| formula | space group | measured | method | result |
|---|---|---|---|---|
| rubidium sodium lithium telluride (Rb$_2$NaLiTe$_2$) | Ibam, no. 72 | - | r²SCAN+rVV10 | field gradient Vzz (Rb) 1.51 ×10²¹ V/m²; field gradient's asymmetry (Rb) 0.33; quadrupole coupling size (Rb) 4.87 MHz; highest NQR line (Rb) 2.48 MHz; field gradient Vzz (Na) 0.45 ×10²¹ V/m²; field gradient's asymmetry (Na) 0.69 |
| calcite (CaCO$_3$) | - | shear modulus 31.8 GPa, Young's modulus 88.3 GPa (polycrystal, pressed powder compact, 8 um particles, extrapolated to zero porosity, beam bending), Poisson's ratio 0.32 (calcite, isotropic polycrystalline average), density 2.71 g/cm³ (calcite, 298 K), bulk modulus 69 GPa (calcite, 298 K) | r2SCAN | shear modulus 33.4 GPa; Young's modulus 88.4 GPa; Poisson ratio 0.32; density 2.71 g/cm³; hydrostatic bulk modulus 79.3 GPa; universal anisotropy index 1.9 |